At the r2SCAN+rVV10 level, HfCl4 adsorbed on a full inhibitor layer of 3-hexyne (bound by hexyne + H* → C6H11*; 3.1 per nm²) on H/O/TiN(111) with a full O layer on the next-layer N sites and an H:O ratio of 1:3, H sitting on O (lateral cell area: 1.62 nm²) (remark: not checked against measurements) shows a non-dissociative adsorption energy (negative if bound) of -0.44 eV.

At the transition-state theory on ωB97M-V//r2SCAN+rVV10 level, bis(ethylcyclopentadienyl)ruthenium adsorbed on a full inhibitor layer of benzoic acid (bound by PhCOOH + OH* → C7H5O2* + H2O; 3.4 per nm²), less one molecule per cell, on amorphous SiO2 with 4.1 OH per nm² (1.45 nm² cell, gas at 10 Pa) (remark: not checked against measurements; one patch of a glass that a learned potential made; the slab has a lower form; with estimated vibrations) shows a log10(θ) at adsorption-desorption equilibrium for the intact molecule, 250 °C, reactions ignored of -1.7.

According to transition-state theory on optB88-vdW//r2SCAN+rVV10, the reaction MoCl5 → MoCl4* + Cl* at a full inhibitor layer of acetylacetone (enol) (bound by Hacac + OH* → C5H7O2* + H2O; 3.3 per nm²), less one molecule per cell, on a-HfO2 with a surface OH coverage of 6.7 per nm² (lateral cell area 1.19 nm², under 10 Pa of gas) (remark: not checked against measurements; from a constrained structure, not a true saddle; one patch of a glass that a learned potential made; other bonds change too; the inhibitors move aside, over an unknown barrier; the top may be a constrained point on the way into the layer; with estimated vibrations) has a log10 kr (reverse reaction, kr in s⁻¹) at 400 °C of 4.6.

At the optB88-vdW//r2SCAN+rVV10 level, triisobutylaluminium adsorbed on a full inhibitor layer of aniline (bound by aniline → C6H6N* + ½ H2; 5.4 per nm²), less one molecule per cell, on bare Cu(111) slab (lateral cell area: 1.48 nm²) (remark: not checked against measurements) shows a non-dissociative adsorption energy (negative if bound) of -0.96 eV.

According to rev-vdW-DF2//r2SCAN+rVV10, bis(cyclopentadienyl)dihydridomolybdenum adsorbed on a full inhibitor layer of aniline (bound by aniline → C6H6N* + ½ H2; 2.7 per nm²), less one molecule per cell, on bare W(110) (1.48 nm² cell) (remark: not checked against measurements) has a non-dissociative adsorption energy (negative if bound) of -1.49 eV.

At the RPBE//r2SCAN+rVV10 level, bis(N,N'-diisopropylacetamidinato)cobalt adsorbed on bare Ru(0001) (1.57 nm² cell) (remark: not checked against measurements; the adsorbed molecule has a nearly broken bond) shows a non-dissociative adsorption energy (negative if bound) of 1.52 eV.